amorphous InGaZnO4 of low density (4.75 g/cm³), Zn atom (bonded to 4 O at 1.96 to 2.04 Å), defect-free, quenched sample 7 / r²SCAN with semicore states (remark: such values missed their lab check; a learned potential made the glass) / C_Q (e²qQ/h) of ⁶⁷Zn -13.1 MHz